First-principles data

GaCdZn2Sr in I4mm
functional: PBEsol
B0: 55 GPa

SnWTa2S8 in P3m1, at the lattice parameters of Ta2WSnSe8
functional: rVV10
remark: without LO-TO splitting
highest phonon wavenumber at q = 0 (without LO–TO splitting): 377 cm-1

ordered Mg0.5Zn0.5Se0.75Te0.25 in C2
functional: r2SCAN
static k value: 8.3

Al5CuY in P4/mmm
functional: PBEsol
mean atomic volume: 17.5 A^3/atom

Rb4ClBr3 in Pm-3m, +1.2% uniaxial strain along [110]
functional: HSE06
lowest ω_opt(Γ) (< 0 if imaginary): 33.55 cm-1

Cu3Sn2Pb in R32
functional: N12
electronic density of states near the Fermi level (within about 0.4 eV): 0.361 states/eV per atom

CdAs2 in I4122, uniaxial strain ∥ [001]: -1.6%
functional: PBEsol
remark: without LO-TO splitting
highest phonon wavenumber at q = 0 (without LO–TO splitting): 253 cm-1

AlGaLiSc in Pmmm
functional: PBEsol
electronic density of states near the Fermi level (within about 0.2 eV): 0.500 states/eV per atom
mean magnitude of the group velocity on the Fermi surface: 4.932 10⁵ m/s
G_VRH: 45.31 GPa
polycrystalline Young's modulus (Hill): 111.3 GPa
Hill-averaged Poisson ratio: 0.228
longitudinal wave velocity of the polycrystalline aggregate: 5.924 km s⁻¹

PbCdSnTe3 in P3m1
functional: PET-OMAD-S (machine-learned potential)
B0: 44 GPa

Co5V in Cmmm
functional: PBEsol
remark: doubtful
longitudinal wave velocity of the polycrystalline aggregate: 6.643 km s⁻¹
vt (polycrystal): 3.712 km s⁻¹
elastic-constant Debye temperature TD: 562.1 K

Cr3Si-type RhNb3
functional: OFR2
electronic density of states near the Fermi level (within about 0.2 eV): 0.730 states/eV per atom

Ga2O3 in Pnnm, at the lattice parameters of Al2O3
functional: r2SCAN
average distance from each atom to its closest neighbor: 1.786 angstrom
mean Ga-site bond distance (CN = 4): 1.835 angstrom